| formula | system | method | remark | core-level C 1s binding energy (from the vacuum level of the adsorbate-free surface, calibrated to one measured line) [eV] |
|---|---|---|---|---|
| SiO2 (amorphous, Si-CH3 coverage 4.1 nm⁻²) | C atom (in a molecule with no bond to the surface; bonded to 3 H and C; one of 4 alike) of intact adsorbed Hf(NEtMe)4, surface coverage 0.69 nm⁻² | PBEsol ΔSCF on r²SCAN+rVV10 geometries | its lab check passed, but had no case like this; one small patch, and a learned potential made the glass | 289.26 |